r²SCAN+rVV10 run on CsSrCrS4 (P21/m) finished: dNN(Cr–S) = 2.10 Å, dNN(Sr–S) = 2.98 Å, dNN(Cs–S) = 3.46 Å